Simulation summary

compound; space group; functional; remark; density of states within about 0.2 eV of the Fermi level [states/eV per atom]
Ag; Fm-3m; PBEsol+SOC; doubtful; 0.282